First-principles data

compound	space group	theory	remark	adsorption energy of H less that of NH2 by RPBE [eV]
HfMoCo2Si2	Pmn21	RPBE	+0.14 eV on another face	-0.08